Calculated properties

Q: What does r2SCAN give for a gallium-on-aluminum substitution (Ga_Al) in V6AlSn in No. 200 (substituted fraction x = 1/4)?
A: The lattice constant a is 4.858 Å, the mean distance from the doped site to its 12 nearest neighbours is 2.679 Å and the change in volume per atom is -0.172 %.